GGA-PBEsol gives Ba3 Lu4 O9 (R3) ((10-10) plane strained biaxially by +2.4%) a direction-averaged in-plane stress σ_ip (positive for tension) of 4.984 GPa.
BEEF-vdW gives Ag1 Cu8 (I4/mmm) ((001) plane strained biaxially by +1.6%) a direction-averaged in-plane stress σ_ip (positive for tension) of 1.422 GPa.
SCAN+rVV10 predicts that ZrSn2S5Se (P3m1) (-0.8% biaxial strain in the (0001) plane) has a direction-averaged in-plane stress σ_ip (positive for tension) of -1.323 GPa.
GGA-PBEsol gives MnAl5 (P-62m) (+1.5% biaxial strain in the (0001) plane) a direction-averaged in-plane stress σ_ip (positive for tension) of 3.826 GPa.
r²SCAN predicts that F6 Fe1 V1 (R-3) ((0001) plane strained biaxially by +1%) (remark: doubtful) has a direction-averaged in-plane stress σ_ip (positive for tension) of 0.299 GPa.
HSE predicts that PtNi5 (P-6m2) (-0.75% biaxial strain in the (0001) plane) (remark: doubtful) has a direction-averaged in-plane stress σ_ip (positive for tension) of 0.938 GPa.
GGA-PBEsol predicts that Zn2Ga3AlO8 (R-3m) (-3% biaxial strain in the (0001) plane) has a direction-averaged in-plane stress σ_ip (positive for tension) of -12.98 GPa.
r²SCAN predicts that Fe2 Ga1 V1 (Fm-3m) ((001) plane strained biaxially by -0.75%) has a direction-averaged in-plane stress σ_ip (positive for tension) of -3.553 GPa.
r2SCAN+rVV10 gives B1 N1 (Fmm2) (+2% (010) biaxial strain, out-of-plane dimension fixed) a direction-averaged in-plane stress σ_ip (positive for tension) of 20.52 GPa.
LDA gives Ge1 Mg1 O3 (P2_1/m) ((001) plane strained biaxially by +2.4%) a direction-averaged in-plane stress σ_ip (positive for tension) of 6.067 GPa.
r²SCAN predicts that Ba2 Bi3 P1 Zn4 (C222) ((001) plane strained biaxially by +1.5%) has a direction-averaged in-plane stress σ_ip (positive for tension) of 1.346 GPa.
r²SCAN predicts that Sr3Sc2O6 (I4/mmm) (+2.4% biaxial strain in the (001) plane, other dimensions held) has a direction-averaged in-plane stress σ_ip (positive for tension) of 6.078 GPa.
LDA gives Cu3 Sn1 (P6_3/mmc) ((0001) plane strained biaxially by -1%) a direction-averaged in-plane stress σ_ip (positive for tension) of -2.045 GPa.
GAM gives In4 N2 P1 Sb1 (P3m1) (-3% (0001) biaxial strain, out-of-plane dimension fixed) a direction-averaged in-plane stress σ_ip (positive for tension) of -4.298 GPa.
vdW-DF3-opt1 gives Te1 Zr1 (P4/nmm) ((001) plane strained biaxially by -2.4%) a direction-averaged in-plane stress σ_ip (positive for tension) of -5.547 GPa.
GGA-PBEsol predicts that S2 Te1 Zn3 (I2_12_12_1) (+3% (001) biaxial strain, out-of-plane dimension fixed) has a direction-averaged in-plane stress σ_ip (positive for tension) of 4.152 GPa.
rVV10 predicts that GeAsSe (Pnna) (+3% biaxial strain in the (001) plane, other dimensions held) has a direction-averaged in-plane stress σ_ip (positive for tension) of 2.444 GPa.
mBEEF predicts that Al2 As3 Ga2 Sb1 (C2) ((001) plane strained biaxially by -2%) has a direction-averaged in-plane stress σ_ip (positive for tension) of -2.825 GPa.
r²SCAN gives Cl6 Ge1 Rb1 Sc1 (P312) (-2.25% (10-10) biaxial strain, out-of-plane dimension fixed) a direction-averaged in-plane stress σ_ip (positive for tension) of -0.879 GPa.
HSE gives monoclinic wolframite-type CuWO4 ((010) plane strained biaxially by +2%) (remark: not the ground state; doubtful: two programs disagree under PBEsol) a direction-averaged in-plane stress σ_ip (positive for tension) of 3.823 GPa.
r2SCAN+rVV10 predicts that rhombohedral BaBiO3 (R-3) (+2.25% (11-20) biaxial strain, out-of-plane dimension fixed) has a direction-averaged in-plane stress σ_ip (positive for tension) of 5.296 GPa.
LDA gives Ir1 Pt1 Sn4 (P4/mmm) ((001) plane strained biaxially by +1.6%) a direction-averaged in-plane stress σ_ip (positive for tension) of 2.625 GPa.
GGA-PBEsol predicts that Ag4 Ba3 Se6 Sr1 (Cm) (-1.5% (100) biaxial strain, out-of-plane dimension fixed) has a direction-averaged in-plane stress σ_ip (positive for tension) of -1.870 GPa.
rVV10 gives Se1 Sn1 Te1 (P-3m1) ((0001) plane strained biaxially by +3%) a direction-averaged in-plane stress σ_ip (positive for tension) of 1.060 GPa.
r²SCAN gives Bi1 In2 Sb1 Se4 (P2/m) (+1.6% (001) biaxial strain, out-of-plane dimension fixed) a direction-averaged in-plane stress σ_ip (positive for tension) of 1.539 GPa.
GGA-PBEsol gives Ag1 Ba1 Ga3 (I4mm) ((001) plane strained biaxially by +2.4%) a direction-averaged in-plane stress σ_ip (positive for tension) of 1.620 GPa.
MACE-MPA-0 (machine-learned potential) gives Ag3 As11 (Cm) ((001) plane strained biaxially by +2%) (remark: doubtful: a label or description may not fit the structure that was computed) a direction-averaged in-plane stress σ_ip (positive for tension) of 1.046 GPa.
r²SCAN gives SrIn2O4 (Pnma) (-3% biaxial strain in the (010) plane, other dimensions held) a direction-averaged in-plane stress σ_ip (positive for tension) of -11.18 GPa.
HSE predicts that Na (Im-3m) ((111) plane strained biaxially by -0.75%) (remark: doubtful: differences from other cells or methods may come from unequal k-meshes, smearings or other settings) has a direction-averaged in-plane stress σ_ip (positive for tension) of -0.150 GPa.
GGA-PBEsol predicts that In2GaTe3 (P-3m1) (+2% biaxial strain in the (0001) plane, other dimensions held) has a direction-averaged in-plane stress σ_ip (positive for tension) of 1.898 GPa.
HISS gives C1 Ge2 Si4 Sn1 (Cm) ((001) plane strained biaxially by -4.5%) a direction-averaged in-plane stress σ_ip (positive for tension) of -6.840 GPa.
r²SCAN gives Cu2CdGeS2Se2 (Fmm2) (-3.6% biaxial strain in the (001) plane, other dimensions held) a direction-averaged in-plane stress σ_ip (positive for tension) of -6.723 GPa.